DFT results

compound & space group & case & method & result & measured \\
\hline
MoSeTe & - & sheet, two layers, parallel, Te over Se & PBE+D3(BJ) & a-axis lattice constant 3.389 angstrom; mean NN distance 2.599 angstrom; thickness t measured between outermost atomic centres 10.79 angstrom; spacing d between monolayer centers in the bilayer 7.290 angstrom & - \\
ordered In$_{0.5}$Ga$_{0.5}$Te & - & sheet, two layers, parallel, Te over a hollow & PBE+D3(BJ) & a-axis lattice constant 4.185 angstrom; mean NN distance 2.691 angstrom; thickness t measured between outermost atomic centres 13.79 angstrom; spacing d between monolayer centers in the bilayer 8.479 angstrom & - \\
Co2Ni2GeSi3 & Pm & - & PBEsol & a-axis lattice constant 5.222 angstrom; cell length b 3.155 angstrom; unit cell dimension c 5.788 angstrom; theoretical density 6.829 g/cm^3; mean NN distance 2.270 angstrom; angle between the a and c axes of the conventional cell 90.03 degrees & - \\
cesium thallium trichloride & Fm$\bar{3}$m, no. 225 & - & PBE & a-axis lattice constant 11.34 angstrom; theoretical density 4.042 g/cm^3; mean NN distance 2.955 angstrom; mean interatomic distance between thallium and its 6 nearest neighbouring atoms 2.835 angstrom & - \\
ordered Zr$_{0.5}$Ti$_{0.5}$Ge & Pmma, no. 51 & - & PBEsol & a-axis lattice constant 7.587 angstrom; cell length b 3.820 angstrom; unit cell dimension c 4.737 angstrom; theoretical density 6.879 g/cm^3; mean NN distance 2.694 angstrom; mean interatomic distance between zirconium and its 12 nearest neighbouring atoms 2.924 angstrom & - \\
InGaSeTe & - & sheet, two layers, turned 180°, Te over Se & PBE+D3(BJ) & a-axis lattice constant 4.050 angstrom; mean NN distance 2.647 angstrom; thickness t measured between outermost atomic centres 14.29 angstrom; spacing d between monolayer centers in the bilayer 9.085 angstrom & - \\
SnSeTe & - & sheet, two layers, parallel, Te over Te & PBE+D3(BJ) & a-axis lattice constant 3.958 angstrom; mean NN distance 2.827 angstrom; thickness t measured between outermost atomic centres 9.585 angstrom; spacing d between monolayer centers in the bilayer 6.180 angstrom & - \\
VTe2 & - & sheet, two layers, turned 180°, Te over Te & rev-vdW-DF2 & a-axis lattice constant 3.574 angstrom; mean NN distance 2.707 angstrom; thickness t measured between outermost atomic centres 11.05 angstrom; spacing d between monolayer centers in the bilayer 7.540 angstrom & - \\
niobium disulfide & - & sheet, two layers, turned 180°, S over Nb & PBE+D3(BJ) & a-axis lattice constant 3.325 angstrom; mean NN distance 2.468 angstrom; thickness t measured between outermost atomic centres 8.980 angstrom; spacing d between monolayer centers in the bilayer 5.872 angstrom & - \\
platinum disulfide & - & sheet, two layers, turned 180°, S over S & PBE+D3(BJ) & a-axis lattice constant 3.536 angstrom; mean NN distance 2.388 angstrom; thickness t measured between outermost atomic centres 8.490 angstrom; spacing d between monolayer centers in the bilayer 6.008 angstrom & - \\
NbOS & - & sheet, two layers, turned 180°, O over S & PBE+D3(BJ) & a-axis lattice constant 3.129 angstrom; mean NN distance 2.215 angstrom; thickness t measured between outermost atomic centres 8.637 angstrom; spacing d between monolayer centers in the bilayer 5.912 angstrom & - \\
Ga$_3$AlN$_2$P$_2$ & Cm, no. 8 & - & PBEsol & a-axis lattice constant 12.91 angstrom; cell length b 3.501 angstrom; unit cell dimension c 6.055 angstrom; theoretical density 4.457 g/cm^3; mean NN distance 2.057 angstrom; angle between the a and c axes of the conventional cell 117.4 degrees & - \\
FeCoPdNi & Pmmm, no. 47 & - & PBEsol & a-axis lattice constant 3.562 angstrom; cell length b 3.581 angstrom; unit cell dimension c 3.692 angstrom; theoretical density 9.869 g/cm^3; mean NN distance 2.526 angstrom; mean interatomic distance between cobalt and its 12 nearest neighbouring atoms 2.554 angstrom & - \\
trigonal WVS2Te2 & P3m1, #156 & - & PBE+D3(BJ) & a-axis lattice constant 3.326 angstrom; unit cell dimension c 12.60 angstrom; theoretical density 7.623 g/cm^3; mean NN distance 2.488 angstrom; mean interatomic distance between sulfur and its 3 nearest neighbouring atoms 2.380 angstrom & - \\
Nb$_2$HfCN$_2$ & I4/mmm, no. 139 & - & PBE & a-axis lattice constant 3.182 angstrom; unit cell dimension c 13.40 angstrom; theoretical density 9.896 g/cm^3; mean NN distance 2.221 angstrom; mean interatomic distance between niobium and its 6 nearest neighbouring atoms 2.243 angstrom & - \\
hexagonal close-packed iridium & - & - & PBEsol & a-axis lattice constant 2.721 angstrom; unit cell dimension c 4.403 angstrom; theoretical density 22.62 g/cm^3; mean NN distance 2.704 angstrom; mean interatomic distance between iridium and its 12 nearest neighbouring atoms 2.712 angstrom & Ir (fcc, Fm-3m): density = 22420 kg/m³ (290 K) \\